Task: estimate the HSE06 ΔSCF on r²SCAN geometries result for the Ag interstitial in β-silicon nitride (charge -1, atom: Si with 4 N at 1.78 to 1.83 Å, 2.5 Å from the defect) (remark: such values missed their lab check; the frozen core may make Si's shifts 10 to 20% too large).
Answer: Si 2p core-level shift relative to the perfect crystal -1.17 eV

Task: estimate the scalar-relativistic Hartree-Fock result for the I–Pt pair (neutral atoms, isolated) (lowest-lying state found, central collision (b = 0), energy in the centre-of-mass frame) (remark: not checked against measurements; lacks spin-orbit coupling, which matters here).
Answer: closest-approach distance at 1 eV 2.064 Å, closest-approach distance at 3 eV 1.967 Å, closest-approach distance at 10 eV 1.772 Å, closest-approach distance at 30 eV 1.548 Å and closest-approach distance at 100 eV 1.280 Å

Q: What does r²SCAN with semicore states give for an O atom (bonded to 4 In at 2.10 to 2.33 Å) in amorphous InGaZnO4 of low density (5.53 g/cm³) (defect-free, quenched sample 8) (remark: such values missed their lab check; a learned potential made the glass)?
A: The ¹⁷O quadrupolar coupling constant C_Q is 2.12 MHz.

Q: What does RPBE//r²SCAN+rVV10 give for the reaction O-H* + O-HfI3* → (O)2HfI2* + HI (later ligand exchange; following O-H* + HfI4 → O-HfI3* + HI; the grafted Hf is bonded to two O and one OH of the surface) on hydroxylated monoclinic HfO2(-111) with 2.3 terminal and 2.3 bridging OH/nm² (1.31 nm² surface cell) (remark: r2SCAN+rVV10 missed its lab check on barriers)?
A: The ΔE‡ is 1.08 eV, the reverse reaction barrier relative to the adsorbed product state is 0.21 eV and the overall barrier height, largest energy difference between any state and a later, higher one, counting desorption is 1.08 eV.

Task: estimate the HSE06 ΔSCF on r²SCAN+rVV10 geometries result for a Ti atom (in Cl3Ti; bonded to 3 Cl, and to 3 O of the surface) of the adsorbed product of the step O-H* + TiCl4 → O-TiCl3* + HCl on hydroxyl-terminated α-Al2O3(0001) at a bridging OH coverage of 15.3 nm⁻² (coverage 0.73 × 10¹⁴ cm⁻²) (remark: not checked against measurements; the product may have lower forms; less sure, as electrons probably drifted into a level that the hole pulls down; less sure for a transition metal in a compound).
Answer: Ti 2p3/2 CLS relative to Ti coordinated to 4 Cl in an isolated TiCl4 molecule -2.76 eV

Q: What does DFT-PBEsol give for Zr-substituted rutile TiO2 (1 Zr_Ti per 8-f.u. cell) ((001) film at +2% biaxial strain, space group P1, the ideal rutile cell's axes a ≤ b, single domain at 0 K and fixed strain) (remark: the same calculation in r2SCAN+rVV10 missed its lab check; functionals disagree on how polar it is; the cell is polar, so this may be a frozen ferroelectric's response; r2SCAN+rVV10 missed a lab check of how strain shifts anatase's soft mode; undoped rutile TiO2 comes out much too soft)?
A: The out-of-plane ΔP at 1 MV/cm (softer polarity) is 18.00 μC/cm2 and the electrostatic energy density stored at 1 MV/cm in the dielectrically softer direction along the film normal is 8.35 J/cm³.

Q: What does DFT-r2SCAN give for an In atom (bonded to 5 O; 2.36 Å from the defect) at interstitial H (charge -1; as a hydroxyl; nearest metals Zn at 2.2 Å, In at 2.4 Å, Zn at 2.5 Å, In at 2.6 Å and Zn at 2.6 Å) in amorphous indium zinc oxide with an atomic In:Zn ratio of 1:3 (remark: such values missed their lab check, which had only other elements; a learned potential made the glass; it may ionize in a larger cell; metals trap two of the electrons, and in HSE06 such forms are almost never as stable as charge +1; includes a lasting rearrangement of the glass)?
A: The ¹¹⁵In nuclear quadrupole coupling constant (C_Q) is 216 MHz and the ηQ is 0.48.

Task: estimate the DFT-r2SCAN result for W (space group Im-3m) (under a constant hydrostatic tension of 2 GPa, in tension along [111], other stresses relaxed, stress and strain counted from the hydrostatic state).
Answer: Cauchy stress at 1% tensile strain 3.85 GPa, Cauchy stress at 2.5% tensile strain 8.81 GPa, Cauchy stress at 5% tensile strain 15.5 GPa, Cauchy stress at 7.5% tensile strain 21.3 GPa, Cauchy stress at 10% tensile strain 25.3 GPa and Cauchy stress at 12.5% tensile strain 29.2 GPa

Q: What does scalar-relativistic LDA give for the Ne–K pair (neutral atoms, isolated) (energies in the center-of-mass system, classical scattering by the repulsive branch of the lowest state identified) (remark: not checked against measurements)?
A: The σm at 100 eV is 2.56 Å², the σm at 300 eV is 1.37 Å², the σm at 1000 eV is 0.639 Å² and the σm at 3000 eV is 0.256 Å².

Q: What does scalar-relativistic LDA give for the Ba–Ir pair (neutral atoms, isolated) (lowest-energy electronic solution found, vs. two non-interacting atoms) (remark: not checked against measurements; lacks spin-orbit coupling, which matters here)?
A: The potential energy of interaction with the atoms 2 Å apart is -4.272 eV and the potential energy of interaction with the atoms 2.2 Å apart is -5.290 eV.

Q: What does rev-vdW-DF2 give for Mo(110) with adsorbed SiH3F?
A: The ΔE_ZPE upon adsorption is -0.05 eV, the net charge of the adsorbed species by Bader analysis is -0.71 e, the ΔWF on adsorption, 1.12 nm² per adsorbate is 0.24 eV and the top harmonic vibrational frequency of the adsorbed species is 1572 cm^-1.

Task: estimate the rev-vdW-DF2 result for the reaction Ir(acac)(CO)2(g) + 3/2 O2(g) → Ir(s) + 7 CO(g) + 7/2 H2(g) (acac: acetylacetonate) (remark: this method missed its lab check, putting depositions too far uphill).
Answer: ΔE_rxn (electronic) 2.25 eV, free energy change of the reaction at 200 °C, 1 bar of each gas -4.27 eV, free energy change of the reaction at 300 °C, 1 bar of each gas -5.41 eV and free energy change of the reaction at 400 °C, 1 bar of each gas -6.54 eV

Task: estimate the PBEsol on r²SCAN geometries result for an extra Cu atom in amorphous La2Hf2O7 (charge -1, Fermi level at mid-gap, mean over cells' lowest sites) (remark: not checked against measurements; a learned potential made the glass).
Answer: E_sol vs. bulk Cu 2.73 eV and dissolution energy with respect to a free Cu atom -1.35 eV

Q: What does rev-vdW-DF2 give for Rh(111) with adsorbed CHCHCHCO (remark: this method missed its lab check)?
A: The E_form (ref. CH4(g), H2O(g), H2(g)) is 3.96 eV.

Task: estimate the r²SCAN+rVV10 result for cerium-doped tetragonal-phase Hf0.5Zr0.5O2 (P42/nmc), doping level 25% of cation sites (fully relaxed, single Hf12Zr12Ce8O64 SQS).
Answer: mean Ce charge state from Bader partitioning, positive for electron loss 2.41 e, mean Hf charge state from Bader partitioning, positive for electron loss 2.73 e, mean Zr charge state from Bader partitioning, positive for electron loss 2.69 e and mean O charge state from Bader partitioning, positive for electron loss -1.32 e

Q: What does RPBE give for the Σ11 (332)[1-10] symmetric tilt grain boundary in CsCl-type RhAl (remark: not checked against measurements)?
A: The work of separation, W_sep is 2.64 J/m^2.

Q: What does r²SCAN+rVV10//rev-vdW-DF2 give for HCOO adsorbed on Ru(0001) precovered with 1.3 (EtCp) per nm² (1.59 nm² cell) (remark: the same calculation in rev-vdW-DF2 missed its lab check on clean surfaces; the clean surface's cell may differ in width)?
A: The ΔΔE_ads vs. clean surface (positive = weaker binding) is -0.10 eV.

Q: What does ωB97M-V without VV10//ωB97X-D3(BJ) give for gaseous Cr(CO)5 (name: pentacarbonylchromium)?
A: The μ is 2.33 D.

Q: What does r²SCAN-D4/SMD//B3LYP-D4 give for the ring opening of SiF2O(SiH2O)2 (a cluster model for strained SiO2) by H3PO4 in water at the Si–O bond of SiF2-O (1 M etchant, 3 more waters treated explicitly, associative channel) (remark: this method missed its lab check; the change with temperature is unreliable)?
A: The common logarithm of the transition-state theory (TST) rate per bond per second in 1 molar etchant at 80 °C is 4.9 and the common logarithm of the transition-state theory (TST) rate per bond per second in 1 molar etchant at 160 °C is 4.5.

Task: estimate the ωB97M-V//ωB97X-D3(BJ) result for gaseous Mo(NH2O)(OH)Br2.
Answer: ground-state spin multiplicity (2S+1) 3

Task: estimate the r²SCAN-D4/SMD//B3LYP-D4 result for the aqueous cleavage of the Si-N bond of Si(NHSiH3)2(OH)-NHSiH3 (a cluster model of silicon nitride) by H3PO4 with H3O⁺ (3 further explicit waters, etchant at 1 mol/L, its parts already together, associative path) (remark: this method missed its lab check).
Answer: Gibbs energy ΔG of the Si–N bond-breaking transition state TS3 at 25 °C referenced to infinitely separated reactants 3.1 kJ/mol and relative Gibbs energy of the post-reaction complex (25 °C, separated reactants as zero) -41.6 kJ/mol

Q: What does DFT (LDA) give for ZrO2 (polar orthorhombic, Pca2_1) co-doped with Y on 3.12% and Ga on 3.12% of cation sites, with charge-compensating vacancies on 1.56% of the O sublattice (fully relaxed (zero stress), one Zr30YGaO63 SQS realization, single ferroelectric domain, Voigt axes 1 ∥ long lattice vector and 3 ∥ P counted from fluorite) (remark: not checked against measurements)?
A: The d33 is -2.9 pm/V, the d31 is 2.1 pm/V, the d32 is -3.6 pm/V, the d15 is 0.3 pm/V, the d24 is 13.0 pm/V and the thin-film piezoelectric coefficient d33,f along c, substrate-clamped is -3.57 pm/V.

Task: estimate the r²SCAN-D4/SMD//B3LYP-D4 result for aqueous-phase scission of the yttrium–oxygen bond in YF2(H2O)-OY(OH)2(H2O) (a molecular model for Y2O3) by HCl (3 extra explicit H2O, [preassociated etchant] = 1 M, via initial coordination of the entering group to the metal) (remark: this method missed its lab check; in ωB97M-V/SMD it lies below a neighboring minimum, so is no barrier from that side; includes the metal's uptake of water; the metal may hold too few waters; forms with a further bridge, which can be much lower, were left out).
Answer: ΔG(isolated reactants → transition state 2) for cleavage of the Y–O bond at 25 °C -104.0 kJ/mol

Q: What does r²SCAN+rVV10 give for one He atom in ZrSiO4 in non-crystalline form (one amorphous cell, at its Zr5Si4O9 ring bottleneck, nearest atom 2.05 Å from the center in the gas-free matrix, minimum penetrant–matrix distance He–O 2.22 Å) (remark: this method missed its lab check on average over such films; a learned potential made the glass)?
A: The permeation activation energy EP (maximum along the most favorable pathway through the glass, measured from the free gas) is 0.47 eV, the bottleneck energy of the easiest diffusion path through the glass, relative to the most stable site is 0.45 eV and the change in the permeation barrier due to zero-point motion is 0.06 eV.

Task: estimate the ωB97M-V//ωB97X-D3(BJ) result for the gas-phase dissociation SnH2(OMe2)⁻ (in loosely held pieces) → SnH2⁻ + Me2O (remark: not checked against measurements).
Answer: dissociation energy at 0 K 0.22 eV

Q: What does r²SCAN + a Boltzmann size-effect model give for 4H hexagonal elemental silver ((0001) single crystal, transport along [11-20], fully diffuse surface scattering (p = 0))?
A: The thin-film resistivity at 295 K and 5 nm thickness is 8.02 μΩ·cm, the thin-film resistivity at 295 K and 10 nm thickness is 5.34 μΩ·cm and the thin-film resistivity at 295 K and 20 nm thickness is 3.80 μΩ·cm.

Q: What does scalar-relativistic PBE0 give for an isolated pair of neutral Mo and Bi atoms (lowest electronic state found, head-on collision, by centre-of-mass energy) (remark: not checked against measurements)?
A: The closest-approach distance at 300 eV is 1.002 Å, the closest-approach distance at 1000 eV is 0.749 Å and the closest-approach distance at 3000 eV is 0.547 Å.

Task: estimate the DFT-r2SCAN result for a Zn atom (bonded to 4 O; 3.66 Å from the defect) at an O vacancy (charge 0; the missing O was bonded to 2 In and 2 Zn; nearest metals Zn at 1.6 Å, Zn at 1.7 Å, In at 1.9 Å, In at 2.6 Å and Ga at 3.4 Å) in amorphous 2:1:2 indium-gallium-zinc oxide (remark: such values missed their lab check; a learned potential made the glass; the sign means little, as η is near 1).
Answer: C_Q(⁶⁷Zn) 26.6 MHz and ηQ 1

Q: What does DFT-HSE06 give for a Ge atom (bonded to 3 O at 1.75 to 1.78 Å and 1 Ge at 2.44 Å; 0.9 Å into the amorphous GeO2 from the interface) in a stack of GeO2-on-germanium system with (110) substrate orientation (remark: one small model of the interface)?
A: The ground-state intrinsic atomic orbital charge q_IAO of Ge is 1.27 e.

Task: estimate the CCSD(T)//ωB97X-D3(BJ) result for the dissociation of PFCl into PCl and F in the gas phase (remark: not checked against measurements).
Answer: bond cleavage energy at 0 K 4.79 eV

Q: What does DFT-HSE06 give for the Al interstitial in ordered Hf0.5Zr0.5O2 (space group No. 7) (atomically ordered alloy, minimum-energy site along the migration pathway) (remark: a rival form or path lies close; not checked against measurements)?
A: The lowest diagonal component of the elastic dipole tensor in its principal axes, for charge state +3 and a Fermi level at the valence band edge (positive if it swells the crystal) is 11.0 eV, the middle eigenvalue of the elastic dipole tensor, charge state +3, EF at the valence band maximum (positive for lattice expansion) is 17.6 eV and the maximum principal elastic dipole, charge +3, EF − E_VBM = 0 (positive for expansion) is 39.8 eV.

Task: estimate the ωB97M-V//ωB97X-D3(BJ) result for dissociative electron capture by gaseous WF2Cl3 to give WFCl3⁻ and atomic fluorine (remark: not checked against measurements).
Answer: thermodynamic threshold energy at 0 K 2.21 eV